Calculated properties

Experiment gives SnS2 (P-3m1) an ionisation energy of 6.44 eV (single crystal, 300 K, slight surface contamination, possible band bending, XPS). Calculations on a sheet of 4H-SnS2 (P63mc) (4 layers) with PBE+D3(BJ) (remark: doubtful) yield a valence band maximum below the vacuum level of 6.6 eV.
With r²SCAN+rVV10, we obtain for a (110) slab of BP (~11 Å thick) a valence band maximum below the vacuum level of 5.8 eV.